DFT results

Calculations on a Ga atom (neighbours O at 1.83, 1.84, 1.84 and 1.91 Å; nearest metal Zn at 3.03 Å; 2.52 Å from the defect) at interstitial H (charge +1; as a hydroxyl; nearest metals Zn at 2.2 Å, Ga at 2.5 Å, Ga at 2.8 Å, Zn at 2.8 Å and In at 3.0 Å) in amorphous 3:1:2 indium-gallium-zinc oxide with r2SCAN meta-GGA (remark: such values missed their lab check; a learned potential made the glass) yield a ⁷¹Ga quadrupole coupling constant (C_Q) of -14.8 MHz and a η (EFG) of 0.78.